First-principles data

r2SCAN+rVV10 gives the Cr(111)/Pca2_1-ZrO2(111)/Cr(111) junction in short circuit (t = 6 cation planes, bcc Cr electrode adopting the film lattice, abrupt interfaces, monodomain, P counted from cubic fluorite, cation planes counted from the interface P points away from) (remark: not checked against measurements; the electrode is strained by up to 6.5%; an electrode reconstructed) a plane-resolved DOS at E = EF in cation plane no. 1 of 0.078 per eV per cation, a plane-resolved DOS at E = EF in cation plane no. 2 of 0.0049 per eV per cation, a plane-resolved DOS at E = EF in cation plane no. 3 of 0.00028 per eV per cation, a plane-resolved DOS at E = EF in cation plane no. 4 of 0.00039 per eV per cation, a plane-resolved DOS at E = EF in cation plane no. 5 of 0.0059 per eV per cation and a plane-resolved DOS at E = EF in cation plane no. 6 of 0.12 per eV per cation. r2SCAN+rVV10 gives a polar Pca2_1 Hf0.5Zr0.5O2(001) slab between the N faces of two TiN(111) electrodes shorted together (8 cation planes thick, ordered alloy, rock-salt TiN strained to fit the film, abrupt single-domain model, polarization counted from cubic fluorite, with 1/2 O added and 1/2 H added for each outermost cation at its top interface, polarized toward the top interface, planes counted from the interface that the polarization points away from) (remark: not checked against measurements; an electrode reconstructed) a plane-resolved DOS at E = EF in cation plane no. 1 of 0.00030 per eV per cation, a plane-resolved DOS at E = EF in cation plane no. 2 of 1.7e-05 per eV per cation, a plane-resolved DOS at E = EF in cation plane no. 3 of 1.2e-06 per eV per cation, a plane-resolved DOS at E = EF in cation plane no. 4 of 1.1e-07 per eV per cation, a plane-resolved DOS at E = EF in cation plane no. 5 of 2.7e-07 per eV per cation and a plane-resolved DOS at E = EF in cation plane no. 6 of 2.9e-06 per eV per cation. r2SCAN+rVV10 predicts that the short-circuited Al/BaTiO3/Al heterostructure (tetragonal P4mm film, all layers (001)-oriented) (17 cation planes thick, ending in BaO, fcc Al strained to fit the film, started as one domain, polarity named as it started, planes counted from the interface that the polarization points away from) (remark: not checked against measurements; the film split into two opposed domains, so its polarization and field are only means; an electrode reconstructed) has a plane-resolved DOS at E = EF in cation plane no. 1 of 0.010 per eV per cation, a plane-resolved DOS at E = EF in cation plane no. 2 of 0.60 per eV per cation, a plane-resolved DOS at E = EF in cation plane no. 3 of 0.0067 per eV per cation, a plane-resolved DOS at E = EF in cation plane no. 4 of 0.50 per eV per cation, a plane-resolved DOS at E = EF in cation plane no. 5 of 0.0064 per eV per cation and a plane-resolved DOS at E = EF in cation plane no. 6 of 0.53 per eV per cation. r2SCAN+rVV10 gives the Pt(111)/Pca2_1-Hf0.5Zr0.5O2(111)/Pt(111) junction in short circuit (6 cation planes thick, ordered alloy, fcc Pt strained to fit the film, abrupt single-domain model, polarization counted from cubic fluorite, polarized from bottom to top, with one O vacancy just above cation plane 4 from the bottom (by its place in the cubic fluorite), on a site that is threefold in the bulk, one per 45 Å², neutral cell, planes counted from the interface that the polarization points away from) (remark: not checked against measurements; an electrode reconstructed; the defect may be spread over several sites) a plane-resolved DOS at E = EF in cation plane no. 1 of 0.045 per eV per cation, a plane-resolved DOS at E = EF in cation plane no. 2 of 0.0030 per eV per cation, a plane-resolved DOS at E = EF in cation plane no. 3 of 0.00014 per eV per cation, a plane-resolved DOS at E = EF in cation plane no. 4 of 0.00014 per eV per cation, a plane-resolved DOS at E = EF in cation plane no. 5 of 0.0028 per eV per cation and a plane-resolved DOS at E = EF in cation plane no. 6 of 0.047 per eV per cation. r2SCAN+rVV10 gives a short-circuited TiN(111)/ZrO2(001)/TiN(111) capacitor with N-terminated electrodes and monoclinic P21/c ZrO2 (8 cation planes thick, clamped to the polar phase's lattice, twofold axis a along the polar phase's long axis, rock-salt TiN strained to fit the film, abrupt single-domain model, planes counted from an interface, mean of both sides) (remark: not checked against measurements; the film didn't stay uniform, so its phase and any polarization are only the starting ones; an electrode reconstructed) a plane-resolved DOS at E = EF in cation plane no. 1 of 0.0060 per eV per cation, a plane-resolved DOS at E = EF in cation plane no. 2 of 0.0001465 per eV per cation, a plane-resolved DOS at E = EF in cation plane no. 3 of 9.4e-06 per eV per cation and a plane-resolved DOS at E = EF in cation plane no. 4 of 6e-07 per eV per cation.